{"formula": "orthorhombic perovskite PbZrO3", "sg": "Pbam", "case": "Na interstitial", "xc": "hybrid DFT (HSE06)", "remark": "this charge state isn't settled", "distance from the Na atom to its nearest neighbour, O (charge -1) [Å]": 2.19}
{"formula": "Sc-doped polar orthorhombic Hf0.25Zr0.75O2 (Pca2₁) with Sc on 12.5% of cation sites and charge-compensating vacancies on 3.12% of O sites", "case": "stress-free, single Zr21Hf7Sc4O62 special quasirandom structure, lowest-barrier path found without constraints for polarization reversal in 32 formula units", "xc": "r2SCAN+rVV10", "volume per cation site (at the transition state) [Å³]": 33.50, "calculated band gap (at the transition state) [eV]": 4.30}
{"formula": "C-type Y2O3", "case": "Ge substitutional on Y adjacent to an O monovacancy, most stable configuration of each charge state", "xc": "hybrid DFT (HSE06)", "remark": "its two charges lie on unlike sites or axes; not checked against measurements", "transition level above the valence band top at a hydrostatic volume change of +1.5% (+3/+1) [eV]": 2.731, "transition level above the valence band top at +2% biaxial strain in the (001) plane in the most favourable orientation (+3/+1) [eV]": 2.645, "transition level above the valence band top at -1% strain under uniaxial stress along [110] in the most favourable orientation (+3/+1) [eV]": 2.733, "transition level above the valence band top at +1% strain under uniaxial stress along [110] in the most favourable orientation (+3/+1) [eV]": 2.727}
{"formula": "reaction 3 WOF4(g) + 3 CO(g) → W(s) + 2 WF6(g) + 3 CO2(g)", "xc": "ωB97M-V with measured sublimation enthalpies", "remark": "this method missed its lab check", "reaction enthalpy at 298 K [eV]": -1.17}
{"formula": "gaseous AlMe(NiPr2)", "case": "name: (diisopropylamido)(methyl)aluminium", "xc": "binary-encounter-Bethe (BEB) theory on G0W0 levels//ωB97X-D3(BJ)", "remark": "not checked against measurements", "electron-impact ionization rate coefficient (Maxwellian electrons, kT = 2 eV) [m³/s]": 1.2e-15, "electron-impact ionization rate coefficient (Maxwellian electrons, kT = 3 eV) [m³/s]": 7.4e-15, "electron-impact ionization rate coefficient (Maxwellian electrons, kT = 5 eV) [m³/s]": 4.2e-14, "electron-impact ionization rate coefficient (Maxwellian electrons, kT = 10 eV) [m³/s]": 2e-13}
{"formula": "amorphous In2O3 capped with amorphous HfO2", "case": "Hf atom (bonded to 6 O at 2.11 to 2.23 Å and 1 F at 2.11 Å; bonded to the added F; 5.2 Å into the amorphous HfO2 from the interface) at an O vacancy with added F (charge +1; 5.5 Å into the amorphous HfO2 from the interface) in a stack", "xc": "PBEsol ΔSCF on HSE06 geometries", "remark": "atoms' shifts narrowly missed their lab check; one small model of the interface; the frozen core made Hf's shifts 21% too large in test molecules", "core-level Hf 4f binding-energy shift (relative to the same atom without the defect) [eV]": 0.53, "initial-state part of the Hf 4f shift (relative to the same atom without the defect) [eV]": 0.53, "final-state (screening) part of the Hf 4f shift (relative to the same atom without the defect) [eV]": 0.00}
{"formula": "α-cristobalite SiO2(101) at a hydroxyl coverage of 4.9 nm⁻² (one OH per silanol Si)", "case": "reaction O-SiH3* + MeOH → O-SiH2(OMe)* + H2 (co-reactant's ligand exchange; following O-H* + SiH3(NiPr2) → O-SiH3* + HNiPr2; the grafted Si is bonded to one O of the surface), 1.63 nm² supercell", "xc": "HSE06-D3(BJ)//r2SCAN+rVV10", "remark": "not checked against measurements", "adsorption energy before reaction (negative if bound) [eV]": -0.75, "reaction energy (from the separated reactants to the separated products) [eV]": -1.17, "reaction energy (from the separated reactants to the adsorbed products, before desorption) [eV]": -1.25, "desorption energy of the gaseous product [eV]": 0.08}
{"formula": "4H-SiC", "case": "Al substitutional on Si adjacent to an Al substitutional on Si, on two quasi-cubic Si lattice sites, total spin moment 2 μB in the 0 charge state and 1 μB in the -1 charge state, a metastable rather than ground state in the -1 charge state", "xc": "hybrid DFT (HSE06)", "remark": "the spin is unsure; such values missed their lab check", "effective phonon energy (charge 0, along the 0/-1 configuration coordinate) [meV]": 48, "relaxation energy (charge -1, from the geometry of charge 0) [eV]": 0.14, "Huang Rhys factor (charge -1, from the geometry of charge 0)": 1.6, "effective phonon energy (charge -1, along the 0/-1 configuration coordinate) [meV]": 60, "emission width at 0 K (electron capture at charge 0) [eV]": 0.28}